Calculated properties

formula & space group & method & remark & largest atomic moment [μB] & magnetisation [T] & lead of parallel spins over the best other order [meV per magnetic atom] \\
\hline
Dy6ReO12 & P21/c & r²SCAN & 4f moments left out; the magnetic order is undecided & 0.39 & 0.05 & 0.0 \\